When RbZnP [P-6m2] is calculated with MS1, the E$_f$ is -0.42 eV/atom.
We ran r²SCAN on Bi$_2$Ca$_3$Sr$_2$O$_2$ [P-4m2] and found that its E$_f$ is -1.96 eV/atom.
We ran SevenNet-l3i5 (machine-learned potential) on Ga$_5$CuY [P4/mmm] and found that its E$_f$ is -0.35 eV/atom.
When TiWSi [Pmmn] is calculated with HSE (remark: doubtful: it includes the strain energy of another functional's geometry), the E$_f$ is -0.49 eV/atom.
When InHg$_2$AgSe$_4$ [I-42m] is calculated with LDA, the E$_f$ is -0.29 eV/atom.
We ran PET-MAD-S 1.6 (machine-learned potential) on Ca$_4$N$_4$SeS [C2] and found that its E$_f$ is -1.27 eV/atom.
We ran GGA-PBEsol on Ga$_2$Al$_2$In$_3$SbAs$_6$ [Cm] and found that its E$_f$ is -0.25 eV/atom.
When Na3KRb2F6 [No. 5] is calculated with GGA-PBEsol, the E$_f$ is -2.64 eV/atom.